Calculated properties

oxygen-vacancy–nitrogen complex near the amorphous SiO$_2$/amorphous InGaZnO$_4$ interface (model no. 2), 0.5 Å into the amorphous SiO2 from interface 2 by HISS (remark: one site in one model; shallow levels aren't counted; includes a wider rearrangement of the stack) => stable charge with the Fermi level at the VBM of amorphous InGaZnO4 3 e, stable charge with the Fermi level at the CBM of amorphous InGaZnO4 -1 e